Calculated properties

PET-OMat-S (machine-learned potential) run on intermetallic Ni4In3Sn3 [P2/c, no. 13] finished: formation energy = -0.13 eV per atom
DFT (LDA) run on RbBi2 [Fd-3m] (remark: doubtful: it includes the strain energy of another functional's geometry) finished: formation energy = -0.40 eV per atom